[transition-state theory on r²SCAN+rVV10 (no better than guessing on published processes)] uncovered Ru(0001) compared with a SiOCH surrogate, methylated amorphous SiO2 carrying 2.8 Si-bound CH3 and 1.4 OH per nm², initial uptake of tricarbonyl(trimethylenemethane)ruthenium after the inhibitor pentanenitrile (100 Pa; a full layer wherever it stays), at 10 Pa precursor (remark: this method missed its lab check on sticking probabilities; first steps on ideal surfaces, not a film's selectivity; one patch of a glass that a learned potential made; the slab may have a lower form; this approach missed its lab check on selectivity; uptake on Ru(0001) is rough; uptake on SiOCH may be too low): log10 uptake rate on Ru(0001) minus log10 uptake rate on SiOCH at 150 °C = 4.5